Simulation summary

DFT (LDA) predicts that Pb2SO5 (space group No. 12) (remark: doubtful: it includes the strain energy of another functional's geometry) has a formation energy of -1.66 eV per atom. Experiment gives it a formation enthalpy of -1182 kJ/mol (lanarkite, 298 K).
DFT-PBE predicts that Cu2Zn (space group No. 139) (constrained to the Ag2Zn lattice) has a density of states within about 0.2 eV of the Fermi level of 0.333 states/eV per atom and a mean Fermi velocity of 10.22 10⁵ m/s.
MACE-MPA-0 (machine-learned potential) predicts that GaAl2BN4 (space group Pmm2) has an elastic Debye temperature of 828.3 K.
DFT-PBEsol gives hexagonal Na3Sb (space group P63/mmc) (on the lattice of Na3Bi) a calculated smallest direct gap of 0.303 eV. Experimentally, unstrained Na3Sb (α, P63/mmc) has a band gap of 1.1 eV.
PBE0@PBE predicts that MgCdZn2O4 (space group Amm2) (+1% uniaxial strain along [100]) has a calculated band gap of 2.98 eV.
DFT-PBEsol predicts that Sc3In2AlN6 (space group No. 156) ((0001)-plane biaxial strain: +0.75%) has a lattice constant a of 3.187 Å, a lattice constant c of 15.42 Å, a density of 5.822 g/cm³, a mean distance to the nearest neighbour of 2.226 Å, a shortest distance from N to its first shell of neighbours of 2.136 Å and a longest distance from N to its first shell of neighbours of 2.328 Å.
DFT-PBEsol gives CsBiF4 (space group R-3m) (remark: without LO-TO splitting) a highest zone-center phonon frequency of 424 cm⁻¹.
DFT-PBE gives KNaGeF6 (space group No. 216) ((001)-plane biaxial strain: -1.5%, cell clamped out of plane) a calculated band gap of 5.77 eV.
LDA (VWN) gives C15 NbCr2 ((111)-plane biaxial strain: +2%) a density of states within about 0.2 eV of the Fermi level of 1.120 states/eV per atom.
SCAN gives Sn2GeSiO8 (space group No. 65) ((001)-plane biaxial strain: +3%) a calculated smallest direct gap of 1.321 eV.
DFT-PBEsol predicts that GePb3C3Sn (space group Pm) (+1% biaxial strain in the (100) plane) has a lattice constant a of 6.784 Å, a lattice constant b of 3.806 Å, a lattice constant c of 6.912 Å, a density of 8.393 g/cm³, a mean distance to the nearest neighbour of 2.312 Å and a shortest distance from Pb to its first shell of neighbours of 2.262 Å.
vdW-DF-cx predicts that strontium lanthanum gallate (space group No. 107) ((110)-plane biaxial strain: +0.75%) has a volume of 13.5 Å³ per atom.